{"compound": "clean Ru(0001)", "system": "reaction Ru(EtCp)(NC4H4) → Ru(EtCp)* + NC4H4* (Ru(EtCp)(NC4H4) = (ethylcyclopentadienyl)(pyrrolyl)ruthenium) at a full inhibitor layer of (dimethylamino)trimethylsilane (bound by SiMe3(NMe2) → SiC5H14N* + ½ H2; 1.9 per nm²), in-plane cell area 1.57 nm², pressure of the gas 10 Pa", "method": "transition-state theory on rev-vdW-DF2//r²SCAN+rVV10", "remark": "not checked against measurements; from a constrained structure, not a true saddle; the inhibitors move aside, over an unknown barrier; the top may be a constrained point on the way into the layer; with estimated vibrations", "log10[k(250 °C)/s⁻¹] for the adsorbed precursor state reacting": 8.2}
{"compound": "amorphous SiO2 with 4.1 OH/nm²", "system": "reaction O-[C4H12NSi]* + AlMe3 → O-AlMe2* + [C4H12NSi]Me (AlMe3 = trimethylaluminium) at a full inhibitor layer of bis(dimethylamino)dimethylsilane (bound by SiMe2(NMe2)2 + H* → SiC4H12N* + C2H7N; 2.1 per nm²), less one molecule per cell,, in-plane cell area 1.45 nm², pressure of the gas 10 Pa", "method": "transition-state theory on optB88-vdW//r²SCAN+rVV10", "remark": "not checked against measurements; one patch of a glass that a learned potential made; the reference layer relaxed to a lower form; the slab has a lower form; with estimated vibrations", "log10[k(250 °C)/s⁻¹] for the adsorbed precursor state reacting": -6.7}
{"compound": "amorphous MoO3 with 4.1 OH/nm² (model of the native oxide on Mo)", "system": "reaction O-[C3H9Si]* + MoO2Cl2 → O-MoOCl2(O[C3H9Si])* at a full inhibitor layer of (dimethylamino)trimethylsilane (bound by SiMe3(NMe2) + H* → SiC3H9* + C2H7N; 2.7 per nm²), less one molecule per cell,, in-plane cell area 1.46 nm², pressure of the gas 10 Pa", "method": "transition-state theory on HSE06-D3(BJ)//r²SCAN+rVV10", "remark": "not checked against measurements; from a constrained structure, not a true saddle; one patch of a glass that a learned potential made; with estimated vibrations", "log10[k(400 °C)/s⁻¹] for the adsorbed precursor state reacting": -6.0}
{"compound": "bare Co(0001)", "system": "reaction Ru(EtCp)2 → Ru(EtCp)* + EtCp* (Ru(EtCp)2 = bis(ethylcyclopentadienyl)ruthenium) at a full inhibitor layer of acetic acid (bound by AcOH → C2H3O2* + ½ H2; 6.8 per nm²), less one molecule per cell,, 1.47 nm² cell, gas at 10 Pa", "method": "transition-state theory on optB88-vdW//r²SCAN+rVV10", "remark": "not checked against measurements; from a constrained structure, not a true saddle; the inhibitors move aside, over an unknown barrier; with estimated vibrations", "log10[k(250 °C)/s⁻¹] for the adsorbed precursor state reacting": -30.7}
{"compound": "bare (100) face of TiN", "system": "reaction Ru(dmbd)(CO)3 → Ru(CO)3* + dmbd* (Ru(dmbd)(CO)3 = tricarbonyl(2,3-dimethylbutadiene)ruthenium) at a full inhibitor layer of acetic acid (bound by AcOH → C2H3O2* + ½ H2; 5.6 per nm²), in-plane cell area 1.78 nm², pressure of the gas 10 Pa", "method": "transition-state theory on optB88-vdW//r²SCAN+rVV10", "remark": "not checked against measurements; from a constrained structure, not a true saddle; its electronic state is in doubt; with estimated vibrations", "log10[k(250 °C)/s⁻¹] for the adsorbed precursor state reacting": -28.5}
{"compound": "amorphous Ta2O5 with 4.7 OH/nm²", "system": "reaction O-H* + HfCp2Cl2 → O-Hf(C5H5)Cl2* + CpH (HfCp2Cl2 = dichlorobis(cyclopentadienyl)hafnium), in-plane cell area 1.27 nm², pressure of the gas 10 Pa", "method": "transition-state theory on ωB97M-V//r²SCAN+rVV10", "remark": "r2SCAN+rVV10 missed its lab check on sticking probabilities; one patch of a glass that a learned potential made; the slab has a lower form; with estimated vibrations", "log10[k(250 °C)/s⁻¹] for the adsorbed precursor state reacting": -1.6}
{"compound": "β-Si3N4(0001) slab with coverages of 6.0 nm⁻² for Si-H and 6.0 nm⁻² for NH", "system": "reaction N-H* + SiMe3(NMe2) → N-SiMe3* + HNMe2 (SiMe3(NMe2) = (dimethylamino)trimethylsilane), in-plane cell area 1.50 nm², pressure of the gas 10 Pa", "method": "transition-state theory on HSE06-D3(BJ)//r²SCAN+rVV10", "remark": "r2SCAN+rVV10 missed its lab check on sticking probabilities", "log10[k(250 °C)/s⁻¹] for the adsorbed precursor state reacting": -12.2}
{"compound": "clean Mo(110)", "system": "reaction [O]* + Ru(tmm)(CO)3 → [O]Ru(tmm)(CO)2* + CO (Ru(tmm)(CO)3 = tricarbonyl(trimethylenemethane)ruthenium) at a full inhibitor layer of acetic acid (bound by AcOH → C2H3O* + O* + ½ H2; 3.9 per nm²), in-plane cell area 1.54 nm², pressure of the gas 10 Pa", "method": "transition-state theory on optB88-vdW//r²SCAN+rVV10", "remark": "not checked against measurements; from a constrained structure, not a true saddle; the top may be a constrained point on the way into the layer; with estimated vibrations", "log10[k(250 °C)/s⁻¹] for the adsorbed precursor state reacting": -2.1}